{"compound": "Ba7Ge3N2", "space_group": "Cmmm", "method": "DFT (r2SCAN)", "plasma energy [eV]": 1.11, "root-mean-square Fermi velocity [×10⁵ m/s]": 3.17, "ρ·λ [×10⁻¹⁶ Ω m²]": 134, "lowest free-carrier plasma energy [eV]": 0.63, "largest principal plasma frequency [eV]": 1.33, "ρ × λ (best axis) [×10⁻¹⁶ Ω m²]": 98.3}